Calculated properties

HSE06 gives a thin film exposing the (110) face of LaAgCu (≈8-Å-thick layer with the outermost La substituted by Y, indices in the ordered crystal's lattice basis) a work function φ of 2.68 eV.